First-principles data

At the DD-PBE0 on HSE06 geometries level, Al on Si's site next to a vacancy of C in 3C-SiC in F-43m (3C polytype, charge 0, spin 1/2, about Cs symmetry, nucleus: Si with 3 C at 1.87 to 1.90 Å, with the most spin) (remark: the isotropic part lacks core polarization) shows an isotropic part of the ²⁹Si hyperfine tensor of -319 MHz and an anisotropic ²⁹Si hyperfine constant b (A∥ = a + 2b) of -43.1 MHz.